r²SCAN run on (110) fluorite-type PtAl₂ surface finished: specific surface energy = 1.5 J m-2
a learned potential, on slabs that it relaxed and DFT didn't run on NiTa₃S₆ (space group P6₃22) finished: area-weighted surface energy of the Wulff shape (MLIP-relaxed slabs, no DFT relaxation) = 1.10 J m-2, relative area of the predominant {hkl} family on the equilibrium crystal shape (ECS), from MLIP-optimized slabs without DFT reoptimization = 37 %, Wulff shape flatness (MLIP-relaxed slabs, no DFT relaxation) = 1.97, equilibrium crystal shape (ECS) elongation from MLFF-relaxed slabs without DFT relaxation = 1, ECS sphericity from MLFF-relaxed slabs without DFT relaxation = 0.88